- Cr2O2BrCl, sheet: HSEsol (remark: doubtful: it includes the strain energy of another functional's geometry) mixing energy relative to isostructural CrOBr and CrOCl sheets -1.971 meV per atom